Computed values

We ran r²SCAN on CaPd₄P₂ in P4₂/mnm, No. 136 and found that its ΔE_f is -0.8 eV per atom.